First-principles data

compound, space group, system, functional, remark, surface energy [J m-2]
NiCuAl₂, "Imm2, No. 44", "(1 0 0)-oriented surface, film thickness 4.1 Å", GGA-PBEsol, -, 1.77
Y2Re2AlSb, Amm2, "(010) surface, 4.2 Å film", PET-OMat-S (machine-learned potential), -, 1.46
CoCu₂, "Fm3̄m, No. 225", "(1 1 1)-oriented surface, film thickness 6.4 Å", GGA-PBE, "doubtful: the cells may differ in a second way, such as a distortion that only some of them made, so their differences needn't come from the stated change", 0.78
chalcopyrite AgGaS₂, -, "(1 1 0)-oriented surface, film thickness 8.2 Å", r²SCAN, -, 0.45
RuO₂, "P4₂/mnm, No. 136", "(0 0 1)-oriented surface, film thickness 10.8 Å", GGA-PBEsol, -, 1.98
HfO2, P42/nmc, "(100) surface, 14.4 Å film", vdW-DF-cx, doubtful: it includes the strain energy of another functional's geometry, 1.51
wurtzite AlSb, "P6₃mc, No. 186", "(112̄0)-oriented surface, film thickness 6.5 Å", LAK, doubtful: it includes the strain energy of another functional's geometry, 0.63
MgCuAs, "P4/nmm, No. 129", "(0 0 1)-oriented surface, film thickness 12.5 Å", rev-vdW-DF2, doubtful: it includes the strain energy of another functional's geometry, 0.72